Calculated properties

Th₂N₂BrCl (space group P2₁/m, no. 11) (2 + 2 superlattice) was studied in DFT (PBEsol), where its static relative permittivity equals 22.2.